Computed values

With r²SCAN+rVV10, we obtain for a 2-atom tin cluster adsorbed on the α-cristobalite SiO<sub>2</sub>(101) surface bearing 2.4 trimethylsiloxy and 2.4 OH groups per nm² (most stable three-dimensional or standing geometry) (remark: may include a change of the surface itself; an atom lies within the surface) a smallest Sn-Sn separation within the cluster of 2.77 Å, a d<sub>min</sub>(O_surf) of 2.54 Å, a Bader charge transfer from the cluster to the support (positive when the cluster loses electrons) of 0.15 e, a μ<sub>spin</sub>(cluster), Hirshfeld of 1.7 Bohr magnetons and a cluster/support interaction energy with the isolated cluster kept at its adsorbed geometry (positive for attraction) of 0.58 eV.

With r²SCAN+rVV10, we obtain for a 6-atom Sn cluster on monolayer h-BN (lowest flat-lying form) a smallest Sn-Sn separation within the cluster of 2.71 Å, a d<sub>min</sub>(N_surf) of 3.48 Å, a Bader charge transfer from the cluster to the support (positive when the cluster loses electrons) of 0.11 e, a μ<sub>spin</sub>(cluster), Hirshfeld of 0.0 Bohr magnetons and a cluster/support interaction energy with the isolated cluster kept at its adsorbed geometry (positive for attraction) of 0.90 eV.